First-principles data

Crystal & Space group & Case & Method & Remark & Result \\
\hline
Hf2WSi2 & P4/mbm & (100) surface, 13.2 Å film & DFT-PBEsol & - & surface energy 2.80 J/m² \\
CaNiCu4 & P-6m2 & neutral Ca interstitial, 36-atom cell & DFT-HSE06 & - & density of states within about 0.4 eV of the Fermi level 0.284 states/eV per atom \\
Sc$_2$Cu$_4$AlGa$_5$ & No. 65 & - & PET-OMat-S (machine-learned potential) & - & shear modulus (Hill average) 52.88 GPa; Young's modulus (Hill average) 133.6 GPa; highest zone-centre vibration of the computed cell 400.4 cm⁻¹; Poisson's ratio (Hill average) 0.264; longitudinal speed of sound in a polycrystal 5.120 km/s; transverse speed of sound in a polycrystal 2.901 km/s \\
Ga$_7$AlP$_8$ & No. 6 & neutral vacancy on the P sublattice (V$_\text{P}$) (site 4 of 6), simulation box of 32 atoms & DFT (LDA) & doubtful: the moment doesn't fit the electron count, so bands are partly filled on this k-mesh & theoretical widest gap near the Fermi level 0.923 eV; theoretical gap between filled and empty levels 0.000 eV \\